When C6H14AgN4O12 (#2) ((001) biaxial strain, ε = +1%) is calculated with r2SCAN+D3(BJ), the unit-cell edge length a is 5.282 Å, the unit cell dimension b is 6.818 Å, the c-axis length is 10.21 Å, the theoretical density is 2.164 g/cm³, the mean distance to the closest neighbouring atom is 1.119 Å and the minimum distance from Ag to its nearest neighbors is 2.155 Å. We ran HSE06 on Pt4Ag2Se3S3 (#156) and found that its theoretical E_gap is 0.77 eV.